According to r²SCAN+rVV10//PBE0-D3(BJ), the gas-phase reaction Hf2Br8 → 2 HfBr4 (remark: not checked against measurements) has a dissociation enthalpy at 298 K of 23.4 kJ/mol. According to rev-vdW-DF2//PBE0-D3(BJ), the gas-phase reaction Nb3F15 → 3 NbF5 (remark: not checked against measurements) has a dissociation enthalpy at 298 K of 142.6 kJ/mol. At the PBE0-D3(BJ) level, the gas-phase reaction [Zr(NHMe)4]2 → 2 Zr(NHMe)4 (remark: not checked against measurements) shows a dissociation enthalpy at 298 K of 150.0 kJ/mol and a reaction entropy at 298 K and 1 bar of 265 J/(mol K). According to r²SCAN-D4//PBE0-D3(BJ), the gas-phase reaction [InPh3]2 → 2 InPh3 (remark: not checked against measurements) has a dissociation enthalpy at 298 K of 92.7 kJ/mol. According to ωB97M(2)//PBE0-D3(BJ), the gas-phase reaction [Lu(OtBu)3]2 → 2 Lu(OtBu)3 (remark: not checked against measurements) has a dissociation enthalpy at 298 K of 334.0 kJ/mol. According to CCSD(T)//PBE0-D3(BJ), the gas-phase reaction [Ge(NMe2)2]2 → 2 Ge(NMe2)2 (remark: not checked against measurements) has a dissociation enthalpy at 298 K of 88.6 kJ/mol. According to ωB97M(2)//PBE0-D3(BJ), the gas-phase reaction [Sc(iBu)3]2 → 2 Sc(iBu)3 (remark: not checked against measurements) has a dissociation enthalpy at 298 K of 194.5 kJ/mol. According to r²SCAN-D4//PBE0-D3(BJ), the gas-phase reaction [B(vinyl)Cl2]2 → 2 B(vinyl)Cl2 (remark: not checked against measurements; the dimer is a loose pair) has a dissociation enthalpy at 298 K of 14.8 kJ/mol.